Computed values

crystal	space group	case	method	remark	result
cubic Li6PO5F	F-43m, #216	-	DFT (PBEsol)	-	electron effective mass m* 0.64 m₀
tetragonal ordered Ga0.5Al0.5N	P4/mmm, #123	at 6 GPa	WC	-	lowest Γ-point phonon frequency excluding acoustic modes (imaginary reported as negative) 239.0 cm⁻¹
tetragonal intermetallic Ta3Co	P4/mmm, #123	-	EAM (force field)	-	GH 51.71 GPa; VRH Young's modulus 140.1 GPa; elastic stiffness c11 192.4 GPa; elastic stiffness c12 151.6 GPa; elastic stiffness c13 140.2 GPa; elastic stiffness c33 202.8 GPa
monoclinic lithium thallium oxide (Li5TlO4)	P2/m, #10	-	DFT (PBEsol)	without LO-TO splitting	highest-frequency Γ mode without LO–TO splitting 583 cm⁻¹
TiRhBi	F-43m	-	vdW-DF	-	average volume per atom 22 Å^3/atom
monoclinic lead tin telluride (Pb4SnTe5)	C2/m, #12	-	DFT (LDA)	-	E_form -0.3 eV per atom
orthorhombic yttrium tantalum selenide (Y3TaSe7)	Cmcm, #63	-	DFT (PBEsol)	-	average volume per atom 26 Å^3/atom
rhombohedral BaSrI2Cl2	R3m, #160	-	DFT (r2SCAN)	-	directional harmonic mean hole mass ⟨1/mh*⟩⁻¹ 1.131 m₀; ω_max(Γ) of the simulation cell 149.6 cm⁻¹